Simulation summary

[HSE06+D3(BJ)] Mo3NbS7Se in Cm, no. 8, neutral Va(Mo) defect (next to 5 S and 1 Se), supercell size: 24 atoms, reference: pure elements (remark: doubtful: it includes the strain energy of another functional's geometry): defect formation energy = 6.7 eV
[rMS-RPBEl] Zr11TaCo2Ga4 in Amm2: density of states within about 0.4 eV of the Fermi level = 1.045 states/eV per atom
[vdW-DF3-opt2] CSi4 in R-3m, no. 166, (11-20) surface, slab thickness = 5.2 Å: density of states within about 0.2 eV of the Fermi level = 0.193 states/eV per atom
[PBEsol] AgPt5 in P4/mmm, no. 123, (110) surface, slab thickness = 3.9 Å: calculated band gap = 0.0 eV
[HSE06] AuAgF6 in P312: lattice constant a = 5.399 Å, lattice constant c = 5.202 Å
[r2SCAN] CoIr2Mn in I-4m2, no. 119: density of states within about 0.2 eV of the Fermi level = 0.978 states/eV per atom, mean Fermi velocity = 3.424 10⁵ m/s, spin polarisation near the Fermi level = -4.46 %, largest spin moment on one atom = 3.063 μB
[r2SCAN] AsGaIn3PSb2 in Amm2, no. 38: bulk modulus = 53 GPa
[r2SCAN] Ag2Ba3Sn2 in C2/m, no. 12: energy of formation = -0.6 eV/atom
[PBEsol] Sr3Al2O6 in I4/mmm: energy of formation = -3.0 eV/atom; vs measured: Sr3Al2O6 (Pa-3): formation enthalpy = -3544.7 kJ/mol (298 K)
[r2SCAN] OY in R-3m, no. 166, (11-20) surface, slab thickness = 10.7 Å: surface energy = 1.1 J/m2
[r2SCAN+D3(BJ)] Bi2Te3-type In2Te3, Sb(In) defect, substituted fraction x = 1/14 (remark: doubtful: the cells may differ in a second way, such as a distortion that only some of them made, so their differences needn't come from the stated change): substitution energy = 0.2 eV
[HSEsol] IrLaO6Sb in P312, no. 149, (11-20) surface, slab thickness = 7.9 Å: largest spin moment on one atom = 0.613 μB